Simulation summary

[r2SCAN+rVV10] La₃AlO [No. 221]: bulk modulus B0 = 73 GPa
[r2SCAN+U] Sr2Cu3FeO5 [Cmcm]: magnetization M = 0.00 μB per atom
[r2SCAN] La3Nb2Ge2 [Pmma]: largest atom-resolved magnetic moment = 0.21 Bohr magnetons, Js = 0.00 T, absolute DOS spin polarization at EF = 0.00 %
[r2SCAN] BaCoTe3 [P21/c]: mass per unit volume = 5.97 g cm⁻³, energy relative to the most stable decomposition products = 147 meV per atom, crystal binding energy relative to isolated atoms = 3.52 eV/atom, DOS at EF = 0.20 per eV per atom